According to DFT (r2SCAN), Sc₅AlGaN₇ (R3m) (-1.5% biaxial strain in the (0001) plane) has an out-of-plane strain ε⊥ for the (0001) orientation of 0.587 %.

At the DFT (PBEsol) level, La2Fe17 (R-3m) (+2% biaxial strain in the (0001) plane) shows an out-of-plane strain ε⊥ for the (0001) orientation of -1.988 %.

According to DFT (PBEsol), UHg₂ (P6/mmm) (+1.2% biaxial strain in the (0001) plane) has an out-of-plane strain ε⊥ for the (0001) orientation of -0.844 %.

At the DFT (r2SCAN) level, La5ZnPb3 (P63/mcm) (-1.6% biaxial strain in the (0001) plane) shows an out-of-plane strain ε⊥ for the (0001) orientation of 1.787 %.

At the DFT (r2SCAN) level, R-phase NiTi (P3̄) (+1% biaxial strain in the (0001) plane) shows an out-of-plane strain ε⊥ for the (0001) orientation of -1.395 %.

According to hybrid DFT (HSE06), CdGa₄Sb₄Se (R3m) (-0.8% biaxial strain in the (0001) plane) has an out-of-plane strain ε⊥ for the (0001) orientation of 0.395 %.

At the DFT (r2SCAN) level, 9R-BaRuO₃ (-1% biaxial strain in the (0001) plane) shows an out-of-plane strain ε⊥ for the (0001) orientation of 0.579 %.

At the hybrid DFT (HSE06) level, Sc6WO12 (R-3) (-2.4% biaxial strain in the (0001) plane) shows an out-of-plane strain ε⊥ for the (0001) orientation of 1.888 %.

At the hybrid DFT (HSE06) level, Ba2PbTe3 (P-3m1) (+2% biaxial strain in the (0001) plane) shows an out-of-plane strain ε⊥ for the (0001) orientation of -2.092 %.

According to r2SCAN+D3(BJ), InBi4Se7 (P-3m1) (-2% biaxial strain in the (0001) plane) has an out-of-plane strain ε⊥ for the (0001) orientation of 2.292 %.

According to DFT (r2SCAN), PdPt₃Se₈ (R3̄) (+1.6% biaxial strain in the (0001) plane) has an out-of-plane strain ε⊥ for the (0001) orientation of -1.837 %.

According to DFT (r2SCAN), Co6NiTa2V2 (P3m1) (-1.5% biaxial strain in the (0001) plane) has an out-of-plane strain ε⊥ for the (0001) orientation of 1.151 %.

According to hybrid DFT (HSE06), CsRb₂Ag₃As₂ (R3̄m) (-3% biaxial strain in the (0001) plane) has an out-of-plane strain ε⊥ for the (0001) orientation of 2.538 %.

According to DFT (r2SCAN), UFe3B2 (P6/mmm) (+4.5% biaxial strain in the (0001) plane) has an out-of-plane strain ε⊥ for the (0001) orientation of -2.558 %.

According to DFT (r2SCAN), Mg4Rh2PtAu (R-3m) (-0.5% biaxial strain in the (0001) plane) has an out-of-plane strain ε⊥ for the (0001) orientation of 0.287 %.

According to DFT (r2SCAN), Cu₆InSn (P6̄m2) (+0.75% biaxial strain in the (0001) plane) has an out-of-plane strain ε⊥ for the (0001) orientation of -0.605 %.